Task: estimate the HSE06 (partly with r2SCAN force constants) + T-matrix and Boltzmann transport result for substitutional Be on the Si site in 4H-SiC (4H, hexagonal silicon site, -2 charge state, defect density 1e20 cm⁻³, electron-phonon scattering neglected) (remark: the same calculation in r2SCAN missed its lab check on dopants that give free carriers; the defect's scattering is probably a little low; the change in the bonds probably reaches beyond the atoms calculated).
Answer: in-plane (⊥ c) lattice thermal conductivity at room temperature 387 W m-1 K-1 and phonon thermal conductivity parallel to the c-axis at room temperature 324 W m-1 K-1

Q: What does r2SCAN + T-matrix and Boltzmann transport give for Cd on C's site in C (space group Fd-3m) (charge -2, no free-carrier scattering, 1e20 defects/cm³) (remark: this method missed its lab check on dopants that give free carriers)?
A: The lattice thermal conductivity at room temperature with defect scattering from the mass difference only is 533 W m-1 K-1 and the κ_lat at room temperature with the defect modeled as a pure force-constant perturbation is 798 W m-1 K-1.

Q: What does HSE06 (partly with r2SCAN force constants) + T-matrix and Boltzmann transport give for Ti on Al's site in zinc-blende AlAs (space group F-43m) (charge +1, no free-carrier scattering, 1e20 defects/cm³) (remark: the same calculation in r2SCAN missed its lab check on dopants that give free carriers; the defect's scattering is probably a little low)?
A: The κ_lat at room temperature with the defect modeled as a pure force-constant perturbation is 47.3 W m-1 K-1.

Q: What does r2SCAN + T-matrix and Boltzmann transport give for substitutional Mo on the Al site in AlN (isotropic average, +1 charge state, 2 unpaired spins, electron-phonon scattering not included) (remark: this method missed its lab check on dopants that give free carriers; the defect's scattering is probably a little low; leaves out scattering by the defect's spin or reorientation)?
A: The κ_lat(300 K) at a defect concentration of 1×10¹⁷ cm⁻³ is 343 W m-1 K-1, the phonon thermal conductivity at room temperature and a defect density of 1 × 10¹⁸ cm⁻³ is 329 W m-1 K-1, the lattice heat conductivity for 1 × 10¹⁹ defects per cubic centimeter at room temperature is 263 W m-1 K-1, the lattice thermal conductivity κL (300 K, 1e20 defects/cm³) is 134 W m-1 K-1 and the lattice thermal conductivity at room temperature for a defect concentration of 1 × 10²¹ cm⁻³ is 41.5 W m-1 K-1.

Task: estimate the HSE06 (partly with r2SCAN force constants) + T-matrix and Boltzmann transport result for substitutional Ti on the Ga site in beta-Ga2O3 (octahedrally coordinated Ga site, charge state +1, 1×10²⁰ defects per cm³, excluding scattering by free carriers, lattice constants a > c > b) (remark: the same calculation in r2SCAN missed its lab check on dopants that give free carriers; the defect's scattering is probably a little low; the change in the bonds probably reaches beyond the atoms calculated).
Answer: a-axis phonon thermal conductivity at room temperature 11.9 W m-1 K-1, κph (∥ b, T = 300 K) 19.0 W m-1 K-1 and lattice thermal conductivity perpendicular to the ab plane at room temperature 16.0 W m-1 K-1

Task: estimate the r2SCAN + T-matrix and Boltzmann transport result for Te on As's site in zinc-blende InAs (space group F-43m) (charge +1, no free-carrier scattering, 1e20 defects/cm³) (remark: this method missed its lab check on dopants that give free carriers; the defect's scattering is probably a little low; the host's gap nearly or wholly closes in this functional).
Answer: lattice thermal conductivity κL at room temperature for a boundary mean free path of 20 nm 2.97 W m-1 K-1, lattice thermal conductivity κL at room temperature for a boundary mean free path of 100 nm 6.15 W m-1 K-1 and lattice thermal conductivity κL at room temperature for a boundary mean free path of 1000 nm 11.7 W m-1 K-1

Q: What does r2SCAN + T-matrix and Boltzmann transport give for substitutional Pt on the Mg site in MgO (1×10^20 uncharged defects per cm³, each with 2 unpaired electrons) (remark: this method missed its lab check; leaves out scattering by the defect's spin or reorientation)?
A: The lattice thermal conductivity at room temperature with defect scattering from the mass difference only is 41.6 W m-1 K-1 and the κ_lat at room temperature with the defect modeled as a pure force-constant perturbation is 45.7 W m-1 K-1.

Q: What does HSE06 (partly with r2SCAN force constants) + T-matrix and Boltzmann transport give for substitutional C on the O site in α-Al2O3 (space group R-3c, no. 167) (defect charge +4, off-center C resembling an interstitial next to a vacancy, scattering by free carriers excluded, 1e20 defects per cm³, mean over crystal directions) (remark: the same calculation in r2SCAN missed its lab check on dopants that give free carriers; the defect's scattering is probably a little low)?
A: The κ_lat at room temperature with the defect modeled as a pure force-constant perturbation is 24.3 W m-1 K-1.

Q: What does r2SCAN + T-matrix and Boltzmann transport give for substitutional H on the P site in zincblende BP (space group F-43m, no. 216) (charge state 0, optimized geometry with off-center H, 1E20 defects/cc) (remark: this method missed its lab check)?
A: The lattice thermal conductivity at room temperature with defect scattering from the mass difference only is 328 W m-1 K-1 and the κ_lat at room temperature with the defect modeled as a pure force-constant perturbation is 134 W m-1 K-1.

Q: What does r2SCAN + T-matrix and Boltzmann transport give for Sn on Ga's site in ZnInGaO4 (space group R3m) (ordered model, charge +1, no free-carrier scattering, averaged over directions) (remark: this method missed its lab check on dopants that give free carriers; the defect's scattering is probably a little low; the real, disordered material conducts heat much less well)?
A: The κ_lat(300 K) at a defect concentration of 1×10¹⁷ cm⁻³ is 24.8 W m-1 K-1, the phonon thermal conductivity at room temperature and a defect density of 1 × 10¹⁸ cm⁻³ is 24.7 W m-1 K-1, the lattice heat conductivity for 1 × 10¹⁹ defects per cubic centimeter at room temperature is 24.6 W m-1 K-1, the lattice thermal conductivity κL (300 K, 1e20 defects/cm³) is 23.1 W m-1 K-1 and the lattice thermal conductivity at room temperature for a defect concentration of 1 × 10²¹ cm⁻³ is 17.1 W m-1 K-1.

Q: What does r2SCAN + T-matrix and Boltzmann transport give for substitutional Be on the Si site in β-Si3N4 (q = -2, n_def = 1 × 10²⁰ cm⁻³, no scattering by free carriers) (remark: this method missed its lab check on dopants that give free carriers; the defect's scattering is probably a little low; the change in the bonds probably reaches beyond the atoms calculated; this method makes the pure crystal's conductivity far too high)?
A: The in-plane (⊥ c) lattice thermal conductivity at room temperature is 117 W m-1 K-1 and the phonon thermal conductivity parallel to the c-axis at room temperature is 248 W m-1 K-1.

Task: estimate the PBEsol (partly with r2SCAN force constants) + T-matrix and Boltzmann transport result for substitutional Cd on the Ga site in GaAs (q = -1, n_def = 1 × 10²⁰ cm⁻³, no scattering by free carriers) (remark: the same calculation in r2SCAN missed its lab check on dopants that give free carriers; the defect's scattering is probably a little low).
Answer: lattice thermal conductivity κL at room temperature for a boundary mean free path of 20 nm 5.03 W m-1 K-1, lattice thermal conductivity κL at room temperature for a boundary mean free path of 100 nm 9.63 W m-1 K-1 and lattice thermal conductivity κL at room temperature for a boundary mean free path of 1000 nm 16.4 W m-1 K-1